Computed values

Within r²SCAN+rVV10, the reaction HfCp2Me2 → Hf(C5H5)Me2* + C5H5* (HfCp2Me2 = bis(cyclopentadienyl)dimethylhafnium) at a full inhibitor layer of 3-hexyne (bound by hexyne → C6H9* + ½ H2; 3.2 per nm²) on clean (0001) surface of ruthenium (1.57 nm² cell) (remark: not checked against measurements; from a constrained structure, not a true saddle) is found to have a transition-state energy relative to the separated reactants of 3.46 eV and an activation barrier relative to the adsorbed state of 4.14 eV. Within ωB97M-V//r²SCAN+rVV10, the reaction O-H* + HfCpCl3 → O-Hf(C5H5)Cl2* + HCl (HfCpCl3 = trichloro(cyclopentadienyl)hafnium) at a full inhibitor layer of bis(dimethylamino)dimethylsilane (bound by SiMe2(NMe2)2 + H* → SiC4H12N* + C2H7N; 1.7 per nm²) on amorphous HfO₂ with 6.7 OH/nm² (1.19 nm² cell) (remark: not checked against measurements; from a constrained structure, not a true saddle; one patch of a glass that a learned potential made; the top may be a constrained point on the way into the layer) is found to have a transition-state energy relative to the separated reactants of -0.59 eV and a TS energy on the inhibited surface relative to that on the uninhibited surface, each at its best site of 0.58 eV. Si(NCO)4 adsorbed on a full inhibitor layer of aniline (bound by aniline → C6H6N* + ½ H2; 5.4 per nm²) on clean (111) surface of copper (1.48 nm² cell) was studied in rev-vdW-DF2//r²SCAN+rVV10 (remark: not checked against measurements), where its molecular adsorption energy (negative if bound) equals -0.38 eV. Within ωB97M-V//r²SCAN+rVV10, the reaction Co(CO)2* + H2 → CoH(CO)2* + H* (with that H on an atom that held the fragment) on methylated amorphous SiO2 (a model of SiOCH), with 2.8 Si-CH3 and 1.4 OH per nm², carrying the product of O-H* + CoCp(CO)2 → O-Co(CO)2* + CpH (1.45 nm² cell) (remark: not checked against measurements; a structure isn't fully relaxed; one patch of a glass that a learned potential made; the slab may have a lower form) is found to have a transition-state energy relative to the separated reactants of 0.26 eV and a reaction energy with the products still adsorbed, referenced to the separated reactants of -0.22 eV.